amorphous SiO2 with 4.1 OH per nm², reacted Hf(OEt)4 (split into C6H15HfO3 (on O) and C2H5O (on Si)), coverage 0.34 per nm² by r2SCAN on r2SCAN+rVV10 geometries (remark: one small patch, and a learned potential made the glass; the surface is metastable, as it has a lower form; other products may be lower) -> adsorbate-induced vacuum level shift relative to the adsorbate-free surface -0.19 eV
amorphous Al₂O₃ with a surface OH density of 7.2 nm⁻², intact adsorbed aniline, adsorbed at a surface density of 0.90 × 10¹⁴ per cm² by r2SCAN on r2SCAN+rVV10 geometries (remark: one small patch, and a learned potential made the glass; the surface is metastable, as it has a lower form) -> adsorbate-induced vacuum level shift relative to the adsorbate-free surface -0.62 eV
Si(111), with one H on each top Si atom, reacted acetylacetone (enol) (turned into C5H9O2 (with H from the slab, on Si)), coverage 0.87 per nm² by r2SCAN on r2SCAN+rVV10 geometries (remark: other products may be lower) -> adsorbate-induced vacuum level shift relative to the adsorbate-free surface -0.10 eV